Hf3ZrS8 [R-3m], atomically thin sheet, thickness of 2 layers | N12-SX | electron affinity χ: 4.94 eV
Pb3S2Se (100) [Immm], 8.4-Å-thick slab | HSEsol+SOC | electron affinity χ: 3.72 eV
In2Ga3As3Sb2 (100) [Imm2], 4.2-Å-thick slab | HLE16 | electron affinity χ: 4.46 eV
YCuO3 (010) [Pbcm], 6.1-Å-thick slab | PBEsol | electron affinity χ: 4.99 eV
barium trisulfide (BaS3) [Aea2], (100) facet, 6.8-Å-thick slab | HISS | electron affinity χ: 2.72 eV
KAuCl2 [P63/mmc], (11-20) surface, 5.0 Å film | MS1 | electron affinity χ: 2.12 eV
CsRbCaCl4, thin film exposing the (100) face, thickness ≈ 8 Å, Sr substituted for the outermost Ca | HSEsol | electron affinity χ: 1.22 eV
Na2CdSTe (11-20) [P3m1], 11.4-Å-thick slab | WC | electron affinity χ: 3.11 eV
K2CdO2 [Pbcn], (010) surface, 6.1 Å film | r2SCAN (remark: doubtful: the cells may differ in a second way, such as a distortion that only some of them made, so their differences needn't come from the stated change) | electron affinity χ: 1.59 eV
BaGaSbF (101) [P4/nmm], 8.3-Å-thick slab | optB86b-vdW | electron affinity χ: 3.61 eV
Rb2TeBr4I2 (101) [I4/m], 12.7-Å-thick slab | r2SCAN+rVV10 | electron affinity χ: 4.05 eV
B2NP (110) [Pmc21], 10.0-Å-thick slab | r2SCAN | electron affinity χ: 4.07 eV
ScBi4SbTe9 [Cm], atomically thin sheet, thickness of 2 layers | LDA (remark: doubtful) | electron affinity χ: 4.74 eV
KCdAs (100) [P4/nmm], 4.5-Å-thick slab | HSE06 | electron affinity χ: 1.65 eV
YbBr2 [Pnnm], (110) surface, 9.3 Å film | HSE06 (remark: 4f levels left out) | electron affinity χ: 2.69 eV
Al2PAs (100) [Pca21], 10.2-Å-thick slab | mTASK | electron affinity χ: 3.43 eV